Pd(001) coating on lithium metasilicate-structured Li2SiO3(100) by r2SCAN+rVV10 (remark: this method failed a lab check: a work of adhesion's change between two substrates) => work of separation 0.75 J/m², work of adhesion (at most twice the metal's surface energy) 0.75 J/m², contact angle 130 degrees
R-3c AlF3(10-14) on Amm2 BaTiO3(010) by r2SCAN+rVV10 with HSE06 band edges => valence offset (film less substrate) -4.07 eV, conduction offset (film less substrate) 3.16 eV
KTaO3–Ba0.5Sr0.5Hf0.75Ti0.25O3 heterointerface grown on KTaO3(001) by a dielectric-dependent hybrid + spin-orbit coupling => hole barrier from the first layer into the second 0.129 eV, theoretical first layer's gap 3.775 eV, theoretical second layer's gap 4.690 eV
crystalline PtRu–amorphous HfO2 interface, with 2 interfacial O atoms per nm² by r2SCAN meta-GGA (remark: a learned potential made the glass) => work function of the parted electrode 5.696 eV, unrelaxed work of separation 1.588 J/m²
Cmcm ZrSi2(021) on F-43m AlAs(110) by r2SCAN+rVV10 with HSE06 band edges (remark: this method failed a lab check: a barrier's change between two metals on one substrate) => electron barrier 0.65 eV, hole barrier 1.33 eV
2D heterostructure ZrS2/PtSeTe by r2SCAN+rVV10 (remark: unreliable, as it has next to no gap) => binding energy 14.81 meV/Å², spacing 3.50 Å, interface dipole 0.347 eV
CoSi2 on top of AlGaSb2(110) by r2SCAN with HSE06 band edges (remark: this method failed a lab check: a barrier's change between two contacts on one III–V crystal; this method failed a lab check: a barrier's change between two nitrides or other such compounds on Si or Ge) => electron barrier 0.43 eV, hole barrier 0.42 eV
β-Al0.25Ga1.75O3–β-Al1.25In0.5Ga0.25O3 heterointerface grown on β-Al0.25Ga1.75O3(−201) by a dielectric-dependent hybrid + spin-orbit coupling (remark: this method failed a lab check: barrier for holes) => hole barrier from the first layer into the second -0.144 eV